crystal; space group; case; functional; remark; result
Mn_5 cluster on monolayer MoS2; -; lowest form found, unreacted with the surface; rev-vdW-DF2; "the same calculation in r2SCAN+rVV10 missed its lab check; rests on an intact structure that is metastable against reacting with the surface"; energy required to detach a single atom from the cluster onto the bare surface as an isolated adatom 1.14 eV
alpha-alumina; R-3c; Y-on-Al substitution paired with an Y-on-Al substitution, charge +1, spin 1/2, about C1 symmetry, nucleus: Al with 6 O at 1.80 to 2.01 Å, 1.97 Å from the atom with the most spin; r2SCAN on HSE06 geometries; the isotropic part lacks core polarization; "²⁷Al isotropic hyperfine coupling constant -13.8 MHz; ²⁷Al anisotropic hyperfine constant b (A∥ = a + 2b) -0.48 MHz"
bare Al(111); -; "band of the antisymmetric Ru-Al stretch of Al bonded to eight Al and Ru (mixed with the motion of the slab's own bonds; one mode per cell) at the reacting site after the step RuCp2 → Ru(C5H5)* + C5H5*, 1.1 nm² cell"; rev-vdW-DF2; the product may have lower forms; d_avg of the bonds involved in the stretching mode 2.385 Å
gas-phase oxidative addition Ru(cymene) + PH3 → RuH(cymene)(PH2); -; cymene: p-cymene; collision theory for hard spheres 5 Å across; "not checked against measurements; no saddle was found, and the real rate may be far lower; needs a change of spin, so may be far slower; may be far slower at low pressure"; "log₁₀ k_∞ at 100 °C (upper limit, singlet PES, k_∞ in cm³ molec⁻¹ s⁻¹) -9.4; log₁₀ k_∞ at 200 °C (upper limit, singlet PES, k_∞ in cm³ molec⁻¹ s⁻¹) -9.3; log₁₀ k_∞ at 300 °C (upper limit, singlet PES, k_∞ in cm³ molec⁻¹ s⁻¹) -9.3; log₁₀ k_∞ at 400 °C (upper limit, singlet PES, k_∞ in cm³ molec⁻¹ s⁻¹) -9.3"